oxygen-deficient Al-doped rutile TiO2 (2 Ti-site Al and 1 O vacancy in 8 f.u.), lowest arrangement found, (110) film at +1% biaxial strain, space group Cm, the ideal rutile cell's axes a ≤ b
functional: DFT (PBEsol)
remark: the same calculation in r2SCAN+rVV10 missed its lab check; r2SCAN+rVV10 missed a lab check of how strain shifts anatase's soft mode; undoped rutile TiO2 comes out much too soft
soft-mode frequency along a: 234 cm-1
soft-mode frequency along b: 234 cm-1
soft-mode frequency along c: 109 cm-1
soft-mode share of the ionic permittivity along a: 0.11
soft-mode share of the ionic permittivity along b: 0.11
soft-mode share of the ionic permittivity along c: 0.81

Ti-site-substituted CaTiO3 in the perovskite structure (2 Hf per 8 f.u.), one quasi-random cell, stress-free, space group P21, pseudocubic axes a ≤ b ≤ c
functional: r2SCAN+rVV10
remark: this method missed its lab check
soft-mode frequency along a: 57 cm-1
soft-mode frequency along b: 94 cm-1
soft-mode frequency along c: 119 cm-1
soft-mode share of the ionic permittivity along a: 0.89
soft-mode share of the ionic permittivity along b: 0.13
soft-mode share of the ionic permittivity along c: 0.30

perovskite SrTiO3 with 2 Al for Ti and 1 O vacancy in 4 formula units, lowest arrangement found, stress-free, space group P4/mmm, pseudocubic axes a ≤ b ≤ c
functional: DFT (PBEsol)
remark: the same calculation in r2SCAN+rVV10 missed its lab check; omits the quantum motion that keeps real SrTiO3 non-polar
soft-mode frequency along a: 51 cm-1
soft-mode frequency along b: 51 cm-1
soft-mode frequency along c: 111 cm-1
soft-mode share of the ionic permittivity along a: 0.12
soft-mode share of the ionic permittivity along b: 0.12
soft-mode share of the ionic permittivity along c: 0.79

rutile TiO2, (110) film at +3% biaxial strain, space group Ima2, the ideal rutile cell's axes a ≤ b
functional: r2SCAN+rVV10
remark: this method missed its lab check; the cell is polar, so this may be a frozen ferroelectric's response; r2SCAN+rVV10 missed a lab check of how strain shifts anatase's soft mode; undoped rutile TiO2 comes out much too soft
soft-mode frequency along a: 97 cm-1
soft-mode frequency along b: 97 cm-1
soft-mode frequency along c: 34 cm-1
soft-mode share of the ionic permittivity along a: 0.37
soft-mode share of the ionic permittivity along b: 0.37
soft-mode share of the ionic permittivity along c: 0.11

perovskite SrHfO3 with 1 Ga_Hf and 1 Nb_Hf substitutions in 8 formula units, lowest arrangement found, stress-free, space group P-1, pseudocubic axes a ≤ b ≤ c
functional: r2SCAN+rVV10
remark: this method missed its lab check
soft-mode frequency along a: 251 cm-1
soft-mode frequency along b: 187 cm-1
soft-mode frequency along c: 194 cm-1
soft-mode share of the ionic permittivity along a: 0.10
soft-mode share of the ionic permittivity along b: 0.13
soft-mode share of the ionic permittivity along c: 0.14

perovskite SrTiO3, (001) film clamped to the lattice of SrMoO3, space group Ima2, pseudocubic axes a ≤ b
functional: DFT-LDA
remark: the same calculation in r2SCAN+rVV10 missed its lab check; the cell is polar, so this may be a frozen ferroelectric's response; r2SCAN+rVV10 missed a lab check of how strain shifts anatase's soft mode; omits the quantum motion that keeps real SrTiO3 non-polar
soft-mode frequency along a: 36 cm-1
soft-mode frequency along b: 36 cm-1
soft-mode frequency along c: 69 cm-1
soft-mode share of the ionic permittivity along a: 0.41
soft-mode share of the ionic permittivity along b: 0.41
soft-mode share of the ionic permittivity along c: 0.15

Ge-substituted rutile TiO2 (6 Ge_Ti per 8-f.u. cell), one quasi-random cell, stress-free, space group Imm2, the ideal rutile cell's axes a ≤ b
functional: DFT-LDA
remark: the same calculation in r2SCAN+rVV10 missed its lab check; undoped rutile TiO2 comes out much too soft
soft-mode frequency along a: 45 cm-1
soft-mode frequency along b: 45 cm-1
soft-mode frequency along c: 427 cm-1
soft-mode share of the ionic permittivity along a: 0.71
soft-mode share of the ionic permittivity along b: 0.71
soft-mode share of the ionic permittivity along c: 0.90

perovskite BaTiO3 with 7 Ca for Ba in 8 formula units, one quasi-random cell, stress-free, space group Pm, pseudocubic axes a ≤ b ≤ c
functional: DFT (PBEsol)
remark: the same calculation in r2SCAN+rVV10 missed its lab check; the cell is polar, so this may be a frozen ferroelectric's response
soft-mode frequency along a: 56 cm-1
soft-mode frequency along b: 66 cm-1
soft-mode frequency along c: 66 cm-1
soft-mode share of the ionic permittivity along a: 0.67
soft-mode share of the ionic permittivity along b: 0.23
soft-mode share of the ionic permittivity along c: 0.15

perovskite-type BaSnO3, (001) film at +1% biaxial strain, space group Fmmm, pseudocubic axes a ≤ b
functional: DFT-LDA
remark: the same calculation in r2SCAN+rVV10 missed its lab check; its symmetry isn't settled; r2SCAN+rVV10 missed a lab check of how strain shifts anatase's soft mode
soft-mode frequency along a: 129 cm-1
soft-mode frequency along b: 126 cm-1
soft-mode frequency along c: 127 cm-1
soft-mode share of the ionic permittivity along a: 0.36
soft-mode share of the ionic permittivity along b: 0.38
soft-mode share of the ionic permittivity along c: 0.39

perovskite SrHfO3 with 1 Y for Hf and 1 interstitial H in 8 formula units, lowest arrangement found, stress-free, space group P1, pseudocubic axes a ≤ b ≤ c
functional: DFT-LDA
remark: the same calculation in r2SCAN+rVV10 missed its lab check
soft-mode frequency along a: 197 cm-1
soft-mode frequency along b: 199 cm-1
soft-mode frequency along c: 252 cm-1
soft-mode share of the ionic permittivity along a: 0.16
soft-mode share of the ionic permittivity along b: 0.08
soft-mode share of the ionic permittivity along c: 0.10

anatase TiO2 with 4 interstitial H and 1 Ti vacancy in 8 formula units, lowest arrangement found, stress-free, space group P1, the ideal anatase cell's axes a ≤ b
functional: DFT (PBEsol)
remark: the same calculation in r2SCAN+rVV10 missed its lab check
soft-mode frequency along a: 262 cm-1
soft-mode frequency along b: 138 cm-1
soft-mode frequency along c: 283 cm-1
soft-mode share of the ionic permittivity along a: 0.11
soft-mode share of the ionic permittivity along b: 0.17
soft-mode share of the ionic permittivity along c: 0.10

SrTiO3–BaZrO3 perovskite superlattice with (110) orientation, 1 and 1 cation planes in turn, stress-free, space group Fmm2, pseudocubic axes a ≤ b
functional: DFT-LDA
remark: the same calculation in r2SCAN+rVV10 missed its lab check; the cell is polar, so this may be a frozen ferroelectric's response; omits the quantum motion that keeps real SrTiO3 non-polar
soft-mode frequency along a: 147 cm-1
soft-mode frequency along b: 147 cm-1
soft-mode frequency along c: 131 cm-1
soft-mode share of the ionic permittivity along a: 0.12
soft-mode share of the ionic permittivity along b: 0.12
soft-mode share of the ionic permittivity along c: 0.44

anatase TiO2 co-doped with 1 In and 1 P on Ti sites per 8 formula units, lowest arrangement found, stress-free, space group Cm, the ideal anatase cell's axes a ≤ b
functional: DFT-LDA
remark: the same calculation in r2SCAN+rVV10 missed its lab check
soft-mode frequency along a: 177 cm-1
soft-mode frequency along b: 300 cm-1
soft-mode frequency along c: 241 cm-1
soft-mode share of the ionic permittivity along a: 0.14
soft-mode share of the ionic permittivity along b: 0.22
soft-mode share of the ionic permittivity along c: 0.28

In-doped, O-deficient anatase TiO2 (2 In_Ti + 1 V_O in 8 f.u.), lowest arrangement found, stress-free, space group P1, the ideal anatase cell's axes a ≤ b
functional: DFT (PBEsol)
remark: the same calculation in r2SCAN+rVV10 missed its lab check; the anatase cell is probably only metastable; the anatase cell is partly reconstructed
soft-mode frequency along a: 478 cm-1
soft-mode frequency along b: 174 cm-1
soft-mode frequency along c: 228 cm-1
soft-mode share of the ionic permittivity along a: 0.13
soft-mode share of the ionic permittivity along b: 0.09
soft-mode share of the ionic permittivity along c: 0.18

TiO2:Al,H (rutile, 1 Al_Ti + 1 H_i in 8 f.u.), lowest arrangement found, (001) film at -2% biaxial strain, space group P1, the ideal rutile cell's axes a ≤ b
functional: DFT-LDA
remark: the same calculation in r2SCAN+rVV10 missed its lab check; r2SCAN+rVV10 missed a lab check of how strain shifts anatase's soft mode; undoped rutile TiO2 comes out much too soft
soft-mode frequency along a: 62 cm-1
soft-mode frequency along b: 62 cm-1
soft-mode frequency along c: 121 cm-1
soft-mode share of the ionic permittivity along a: 0.14
soft-mode share of the ionic permittivity along b: 0.17
soft-mode share of the ionic permittivity along c: 0.34

perovskite-type BaTiO3, (111) film at -2% biaxial strain, space group R3m, pseudocubic axes a ≤ b ≤ c
functional: DFT-LDA
remark: the same calculation in r2SCAN+rVV10 missed its lab check; the cell is polar, so this may be a frozen ferroelectric's response; r2SCAN+rVV10 missed a lab check of how strain shifts anatase's soft mode
soft-mode frequency along a: 133 cm-1
soft-mode frequency along b: 133 cm-1
soft-mode frequency along c: 127 cm-1
soft-mode share of the ionic permittivity along a: 0.53
soft-mode share of the ionic permittivity along b: 0.53
soft-mode share of the ionic permittivity along c: 0.86

perovskite SrTiO3 with 1 Ga for Ti and 1 Nb for Ti in 8 formula units, lowest arrangement found, stress-free, space group P1, pseudocubic axes a ≤ b ≤ c
functional: DFT (PBEsol)
remark: the same calculation in r2SCAN+rVV10 missed its lab check; the cell is polar, so this may be a frozen ferroelectric's response; omits the quantum motion that keeps real SrTiO3 non-polar
soft-mode frequency along a: 113 cm-1
soft-mode frequency along b: 116 cm-1
soft-mode frequency along c: 28 cm-1
soft-mode share of the ionic permittivity along a: 0.20
soft-mode share of the ionic permittivity along b: 0.39
soft-mode share of the ionic permittivity along c: 0.18

rocksalt-structured MgO, (001) film clamped to the lattice of NbN, space group I4/mmm, pseudocubic axes a ≤ b
functional: r2SCAN+rVV10
remark: this method missed its lab check; r2SCAN+rVV10 missed a lab check of how strain shifts anatase's soft mode
soft-mode frequency along a: 246 cm-1
soft-mode frequency along b: 246 cm-1
soft-mode frequency along c: 518 cm-1
soft-mode share of the ionic permittivity along a: 1
soft-mode share of the ionic permittivity along b: 1
soft-mode share of the ionic permittivity along c: 1

rs-MgO (16-f.u. supercell, 1 Mg replaced with Be), (001) film at -1% biaxial strain, space group Cm, pseudocubic axes a ≤ b
functional: DFT (PBEsol)
remark: the same calculation in r2SCAN+rVV10 missed its lab check; r2SCAN+rVV10 missed a lab check of how strain shifts anatase's soft mode
soft-mode frequency along a: 398 cm-1
soft-mode frequency along b: 398 cm-1
soft-mode frequency along c: 346 cm-1
soft-mode share of the ionic permittivity along a: 0.10
soft-mode share of the ionic permittivity along b: 0.10
soft-mode share of the ionic permittivity along c: 0.25

SrTiO3–CaZrO3 perovskite superlattice with (110) orientation, 1 and 1 cation planes in turn, stress-free, space group Ccc2, pseudocubic axes a ≤ b
functional: r2SCAN+rVV10
remark: this method missed its lab check; the cell is polar, so this may be a frozen ferroelectric's response; omits the quantum motion that keeps real SrTiO3 non-polar
soft-mode frequency along a: 86 cm-1
soft-mode frequency along b: 86 cm-1
soft-mode frequency along c: 121 cm-1
soft-mode share of the ionic permittivity along a: 0.13
soft-mode share of the ionic permittivity along b: 0.13
soft-mode share of the ionic permittivity along c: 0.19

(Al + F)-doped rutile TiO2 (8-f.u. cell, 1 Ti replaced with Al, 1 O replaced with F), lowest arrangement found, stress-free, space group Cm, the ideal rutile cell's axes a ≤ b
functional: r2SCAN+rVV10
remark: this method missed its lab check; undoped rutile TiO2 comes out much too soft
soft-mode frequency along a: 99 cm-1
soft-mode frequency along b: 99 cm-1
soft-mode frequency along c: 119 cm-1
soft-mode share of the ionic permittivity along a: 0.14
soft-mode share of the ionic permittivity along b: 0.14
soft-mode share of the ionic permittivity along c: 0.64

Ca/Ta co-substituted rutile TiO2 (1 Ca and 2 Ta per 8 f.u., each replacing one Ti), lowest arrangement found, stress-free, space group Cm, the ideal rutile cell's axes a ≤ b
functional: DFT (PBEsol)
remark: the same calculation in r2SCAN+rVV10 missed its lab check; the cell is polar, so this may be a frozen ferroelectric's response; undoped rutile TiO2 comes out much too soft
soft-mode frequency along a: 55 cm-1
soft-mode frequency along b: 55 cm-1
soft-mode frequency along c: 55 cm-1
soft-mode share of the ionic permittivity along a: 0.24
soft-mode share of the ionic permittivity along b: 0.24
soft-mode share of the ionic permittivity along c: 0.13

Ruddlesden-Popper form of Ca4Zr3O10, stress-free, space group P21/c, the ideal Ruddlesden-Popper cell's axes a ≤ b
functional: r2SCAN+rVV10
remark: this method missed its lab check; the Ruddlesden-Popper cell can't hold tilts that may lower it
soft-mode frequency along a: 211 cm-1
soft-mode frequency along b: 211 cm-1
soft-mode frequency along c: 93 cm-1
soft-mode share of the ionic permittivity along a: 0.11
soft-mode share of the ionic permittivity along b: 0.11
soft-mode share of the ionic permittivity along c: 0.10

perovskite LaScO3, (111) film at 0% biaxial strain, space group Pnma, pseudocubic axes a ≤ b ≤ c
functional: r2SCAN+rVV10
remark: this method missed its lab check; functionals give different space groups; r2SCAN+rVV10 missed a lab check of how strain shifts anatase's soft mode
soft-mode frequency along a: 139 cm-1
soft-mode frequency along b: 159 cm-1
soft-mode frequency along c: 159 cm-1
soft-mode share of the ionic permittivity along a: 0.59
soft-mode share of the ionic permittivity along b: 0.28
soft-mode share of the ionic permittivity along c: 0.28